Compound & Space group & Case & Method & Remark & Result \\
\hline
Ni5Te8 & P-3m1 & Co substituting for Ni (site 3 of 3), 1 in 10 & PBE & - & DOS near EF (about ±0.4 eV) 0.597 states/eV per atom \\
orthorhombic Ag2Sr & Imma & hafnium on the strontium site, 1 out of 8 & r²SCAN+rVV10 & - & DOS near EF (about ±0.4 eV) 0.505 states/eV per atom \\
CoNiAl2 & C2/m & Ga substituting for Ni, under +0.5% of biaxial strain in the (001) plane, 1 in 8 & PBEsol & - & DOS near EF (about ±0.4 eV) 0.539 states/eV per atom; spin polarization near the Fermi level -1.26 %; largest atomic spin magnetic moment 0.260 μB \\
orthorhombic Al6CoNiRu4 & Cmmm & neutral aluminum vacancy (8-fold site), 36-atom host supercell & PBEsol & doubtful & DOS near EF (about ±0.4 eV) 0.644 states/eV per atom; spin polarization near the Fermi level -17.61 % \\
tetragonal HgLi4Na2Pb & P4/mmm & neutral mercury vacancy, 32-atom host supercell & PBEsol & - & DOS near EF (about ±0.4 eV) 0.395 states/eV per atom \\
trigonal C3Ta2Zr & P-3m1 & - & PBE & - & DOS near EF (about ±0.4 eV) 0.295 states/eV per atom \\
A15 Nb3Ge & Pm-3n & Ga substituting for Ge, 25% Ga & PBEsol & - & DOS near EF (about ±0.4 eV) 1.137 states/eV per atom \\
cubic Au3W & Fm-3m & - & PBE & doubtful & DOS near EF (about ±0.4 eV) 0.888 states/eV per atom \\
NaTl-type LiZn & Fd-3m & gallium on the zinc site, 1 out of 16 & PBE & - & DOS near EF (about ±0.4 eV) 0.314 states/eV per atom \\
monoclinic GePt2Si & Pm & - & r2SCAN & - & DOS near EF (about ±0.4 eV) 0.248 states/eV per atom \\
NaLiGaH2 & I4mm & Si substituting for Ga, 1 in 5 & LDA & - & DOS near EF (about ±0.4 eV) 0.094 states/eV per atom \\
orthorhombic Ge6PbSi & Amm2 & - & PBEsol & - & DOS near EF (about ±0.4 eV) 0.118 states/eV per atom; formation energy referenced to the Cmcm phases of SiGe3 and PbGe3 53.41 meV/atom \\